| Formula | Symmetry | System | Functional | Remark | Result |
|---|---|---|---|---|---|
| Ga2Ge2O4(CO3)2(O2) | C2, No. 5 | - | r²SCAN+rVV10 | - | magnetic moment 0.0 μB/atom |
| CaPtH6 | P6_3mc, No. 186 | - | r2SCAN | - | volume 11 Å³/atom |
| CoBSe3 | C2/m, No. 12 | - | r²SCAN+rVV10 | - | largest atomic moment 0.56 μB; magnetisation 0.05 T; size of the spin polarisation at Fermi level 40 %; lead of parallel spins over the best other order 13 meV per magnetic atom |
| Ba5Ru2O9(O2) | C2/c, No. 15 | - | r2SCAN | - | bulk modulus 92 GPa |
| Bi2GaSnTe6 | P3m1, No. 156 | - | r²SCAN+rVV10 | - | magnetic moment 0.0 μB/atom |
| V2C | P-3m1 | - | r2SCAN | - | magnetic moment 0.0 μB/atom |
| Ni2Ir2S5 | P2/c | - | r²SCAN+rVV10 | - | volume 15 Å³/atom |
| Fe3H | I4/mmm, No. 139 | - | r2SCAN | - | bulk modulus 175 GPa |
| W2Mn | P4/nmm, No. 129 | - | r2SCAN | - | volume 15 Å³/atom |
| Pb2TiReO6 | C2/m, No. 12 | - | r2SCAN | - | magnetic moment 0.0 μB/atom |
| Cd4O3Te | P-43m, No. 215 | start: HSE06 | G0W0 from HSE06 with spin-orbit coupling | - | margin of the class by G0W0 0.28 eV; inversion energy by G0W0 (negative if inverted) -0.28 eV; lasting inversion energy by G0W0 -0.28 eV |
| Au2ZrTiO5 | P1 | - | r²SCAN+U | - | density 8.17 g/cm³; energy above competing phases 71 meV/atom; states at Fermi level 0.09 per eV per atom |
| Ni3HfO5 | Pmn2_1, No. 31 | - | r²SCAN+U | - | density 6.61 g/cm³; energy above competing phases 251 meV/atom |
| ScAl(BO3)2 | R-3 | - | AFQMC on cohesion (with the RPA's size correction) | - | cohesive energy by AFQMC 6.78 eV per atom; share of the cohesive energy that comes from correlation 28 % |
| CaFeTe2 | R-3m | - | r2SCAN | - | calculated least direct gap 0.80 eV |
| Ta2O6(NO) | P4mm | - | r²SCAN+rVV10 | - | volume 12 Å³/atom |
| Dy2PdGeO6 | Imma, No. 74 | - | r2SCAN | 4f moments left out | magnetic moment 0.0 μB/atom |
| MgAl2SbAsSe4 | P3m1 | - | HSE06 | - | calculated band gap 1.9 eV |
| MgNiAl4 | I4/mcm, No. 140 | spin-paired calculation | r2SCAN | - | formation energy -0.2 eV/atom |
| Mn3TiN3 | P4/nmm, No. 129 | - | r2SCAN | - | formation energy -0.9 eV/atom |
| CrNb2O3 | P4/mmm, No. 123 | double counting: fixed, bands: r2scan, kelvin: 600 | r²SCAN+DMFT at 600 K with a fixed double counting | - | magnetic ions' share of the states at the poorer edge of the gap by DMFT, taken as 0 if there is no gap or a wide band sets it 0.00 % |
| NiPdAu3 | Cm, No. 8 | - | PBEsol | - | formation energy 0.0 eV/atom |
| RbK5Si6B18 | P3m1, No. 156 | - | r2SCAN | - | formation energy -0.1 eV/atom |
| NbVAs2 | P2_1/m, No. 11 | (10-1)-oriented surface | r2SCAN | - | surface energy 1.4 J/m2 |
| KV4O8(PO4)·4H2O | P2/c, No. 13 | - | r²SCAN+U | - | bulk modulus 35 GPa |
| BaLa2SnTe2 | Cmcm, No. 63 | - | r2SCAN | - | calculated band gap 0.0 eV |
| ZnCoO2 | Pmn2_1, No. 31 | - | r²SCAN+U | - | magnetic moment 0.0 μB/atom |
| InTaS4 | P6_3/mmc, No. 194 | - | r²SCAN+rVV10 | - | formation energy -0.7 eV/atom |
| AuSn2SiAs3 | P1, No. 1 | - | r²SCAN+rVV10 | - | energy above competing phases 46 meV/atom; states at Fermi level 0.21 per eV per atom |
| TlPbI3 | Cmcm, No. 63 | - | DD-r²SCANH with spin-orbit coupling | - | excess of the least direct gap over the band gap by DD-r2SCANH 0.00 eV |
| NiSb3O6 | P-3, No. 147 | - | r²SCAN+U+rVV10 | - | volume 17 Å³/atom |
| K2CuCo2(SH)S3 | Aem2, No. 39 | - | r2SCAN | - | bulk modulus 33 GPa |